DFT results

gaseous Si(vinyl)Cl3, name: trichloro(vinyl)silane; CCSD(T)//ωB97X-D3(BJ) (remark: not checked against measurements); vertical ionization energy 11.01 eV; adiabatic ionization energy 10.32 eV; adiabatic electron affinity 0.28 eV; anion vertical detachment energy 2.45 eV
C substituting for one Si atom in the outermost atomic layer of Si-terminated NbSi₂(101̄2), C relaxes off the site; BEEF-vdW on rescaled rev-vdW-DF2 geometries (remark: the same calculation in rev-vdW-DF2 missed its lab check on pure metals); substitution energy (C taken from gaseous CH4 minus 2 H2, Si returned to solid Si) 3.03 eV; segregation energy (from the like site 4.1 Å deep, negative if this site is favored) -1.34 eV
GaN(0001) (0.75 ML OH and 0.25 ML H₂O filling the Ga top sites) + 1.0 HF adsorbed per nm², 1.05 nm² cell; r²SCAN+rVV10 (remark: the polar slab has an unscreened field; the starting surface has a lower form); number of broken back bonds in the cell 0.0
gaseous ZnMe(NHMe), name: methyl(methylamido)zinc; ωB97M-V without VV10//ωB97X-D3(BJ) (remark: not checked against measurements); mean static electronic polarizability 9.09 Å³
molybdenum interstitial in amorphous Si₂N₂O, charge +2, Fermi level at mid-gap, mean over cells' lowest sites; PBEsol on r²SCAN geometries (remark: not checked against measurements; a learned potential made the glass; the guest binds to a flaw of the glass in some cells; this method may prefer other sites); solution energy (against bulk Mo) 4.62 eV; solution energy (against a free Mo atom) -2.50 eV
clean (100)-oriented TiN surface, reaction RuO4 → RuO3* + O* at a full inhibitor layer of trichloro(propyl)silane (bound by Si(nPr)Cl3 → SiC3H7Cl2* + Cl*; 1.7 per nm²), 1.78 nm² cell; rev-vdW-DF2//r²SCAN+rVV10 (remark: not checked against measurements; its electronic state is in doubt); transition-state energy (relative to the separated reactants) -3.51 eV; activation barrier (from the adsorbed state) 1.58 eV; shift of the transition-state energy by the inhibitor (inhibited less uninhibited surface, each at its best site) 2.11 eV; reaction energy (from the separated reactants to the adsorbed products) -3.81 eV
the gas-phase dissociation W(O)Me2⁻ → W(O)Me + CH3⁻; ωB97M-V//ωB97X-D3(BJ) (remark: not checked against measurements); dissociation energy at 0 K 4.37 eV
gaseous MoO2(OH), name: hydroxodioxomolybdenum; binary-encounter-Bethe (BEB) theory on Hartree-Fock orbitals with an ωB97M-V threshold (remark: not checked against measurements; Hartree-Fock's electronic state may differ from DFT's); total electron-impact ionization cross section at 70 eV 7.82 Å²; total electron-impact ionization cross section at 100 eV 8.09 Å²; total electron-impact ionization cross section at 200 eV 7.04 Å²; total electron-impact ionization cross section at 500 eV 4.46 Å²; total electron-impact ionization cross section at 1000 eV 2.78 Å²
(001) face of silicon (2×1 structure, rest of the surface covered with H), band of the umbrella of GeH3 bonded to Si (2 modes per cell) at the reacting site after the step Ge2H6(g) → GeH3* + GeH3* (at the two atoms of one dimer (bare Si and bare Si)), 2.4 nm² cell; r²SCAN+rVV10 (remark: the product may have lower forms); harmonic wavenumber (intensity-weighted mean) 772 cm-1; harmonic wavenumber with D in place of H 554 cm-1
yttrium interstitial in amorphous SiO₂, charge +2, Fermi level at mid-gap, mean over cells' lowest sites; r²SCAN+rVV10 on r²SCAN geometries (remark: not checked against measurements; a learned potential made the glass; charge or spin leaves the guest in some cells); solution energy (against bulk Y) -0.58 eV; solution energy (against a free Y atom) -4.91 eV
gas-phase dissociative electron attachment e⁻ + SiMe3(NEt2) → SiMe2(NEt2) + CH3⁻; PBE0-D3(BJ)//ωB97X-D3(BJ) (remark: not checked against measurements); thermochemical threshold energy at 0 K 3.78 eV
amorphous In-Ga-Zn-O (In:Ga:Zn = 4:1:1), In atom (bonded to 5 O at 2.08 to 2.17 Å) (the lower in coupling of 2 such), defect-free, quenched sample 2; r2SCAN (remark: such values missed their lab check, which had only other elements; a learned potential made the glass; the sign means little, as η is near 1); quadrupole coupling C_Q of ¹¹⁵In 100 MHz; field-gradient asymmetry η 0.98
Al substituting for Ru at the metastable form of the coincidence interface of RuAl(110) with O-terminated α-quartz SiO2(0001), one antisite atom per 1.26 nm², matched at 10:6 surface cells, rotated by 0°, SiO2 strained by 1.1% and -1%; PBEsol (remark: not checked against measurements; an idealized interface, with no sites tried inside the SiO2; the partner has distorted; the clean interface may be only metastable; the interface was relaxed in a higher electronic state); segregation energy from a substitutional site in bulk RuAl (negative if bound) (most stable site) -3.20 eV
InGaZnO₄ (P2/m), In monovacancy, Ga and Zn ordered in rows, charge -1, spin 1, on the In site with 6 O at a mean 2.19 Å, about C2h symmetry, nucleus: In with 6 O at 2.09 to 2.26 Å, 2.23 Å from the atom with the most spin, mean of 4 alike; DD-PBE0 on HSE06 geometries (remark: this charge is never the stable one; the isotropic part lacks core polarization); isotropic ¹¹⁵In hyperfine coupling a -38.8 MHz; axial ¹¹⁵In hyperfine coupling b (A∥ = a + 2b) -1.07 MHz
gaseous Sn(OH)(dmap), name: (1-dimethylamino-2-propoxo)(hydroxo)tin; binary-encounter-Bethe (BEB) theory on Hartree-Fock orbitals with an ωB97M-V threshold (remark: not checked against measurements); total electron-impact ionization cross section at 70 eV 21.5 Å²; total electron-impact ionization cross section at 100 eV 21.2 Å²; total electron-impact ionization cross section at 200 eV 17.1 Å²; total electron-impact ionization cross section at 500 eV 10.1 Å²; total electron-impact ionization cross section at 1000 eV 6.17 Å²
amorphous In-Ga-Zn-O (In:Ga:Zn = 1:3:6), O atom (bonded to 2 Ga and 1 Zn; 3.76 Å from the defect) at interstitial H (charge -1; as a hydroxyl; nearest metals Zn at 2.5 Å, Zn at 2.6 Å, Zn at 2.7 Å, Ga at 2.8 Å and Ga at 2.8 Å); HSE06 on r²SCAN geometries (remark: such values missed their lab check; a learned potential made the glass; metals trap two of the electrons, and in HSE06 such forms are almost never as stable as charge +1); quadrupole coupling C_Q of ¹⁷O 5.85 MHz